{"formula": "hexagonal Mg4IrRhGe2", "sg": "No. 187", "xc": "MACE-MPA-0 (machine-learned potential)", "shear modulus (VRH average) [GPa]": 48.65, "polycrystalline Young's modulus (Hill) [GPa]": 124.6, "c11 [GPa]": 170.7, "c12 [GPa]": 95.01, "c13 [GPa]": 40.99, "c33 [GPa]": 164.0}
{"formula": "In2Al2N3P", "sg": "Cm", "xc": "hybrid DFT (HSE06)", "computed minimum direct band gap [eV]": 0.588}